PBEsol predicts that Co₃Ge₂ [P-6m2, no. 187] (+1.5% [0001] uniaxial strain, lateral dimensions fixed) has a density of states within about 0.2 eV of the Fermi level of 0.990 states/eV per atom, a spin polarisation near the Fermi level of -35.29 %, a largest spin moment on one atom of 0.818 μB, an energy relative to the unstrained cell of 3.014 meV/atom and a uniaxial stress, positive in tension of 5.125 GPa.
PBE predicts that AsCo₂Cu₂Sb [P4mm, no. 99] (+1.5% [110] uniaxial strain, lateral dimensions fixed) has a theoretical band gap of 0.00 eV.